alpha-MoO3 [Pnma], interstitial Cu by HSE06 (remark: a lower state may be missing; a charge may not be stable; a further charge may be stable; this method missed its lab check) -> highest thermodynamically stable charge state 3 e
second transition state in the aqueous cleavage of the Si-O bond of SiF-O at a corner of the prism Si6O9, on the edge between its two triangles, whose other corners bear H (a cluster model of SiO2) by H3PO4, 3 further explicit waters, etchant at 1 mol/L, associative path; at this point: Si-O forms and H transfer by B3LYP-D4/C-PCM -> interatomic distance r(Si-O) for the bond to the departing group 1.674 Å, unsigned wavenumber of the imaginary mode 124 cm-1, Si-O distance (forming bond) 3.223 Å, angle of the bond being formed to the leaving-group bond 172 deg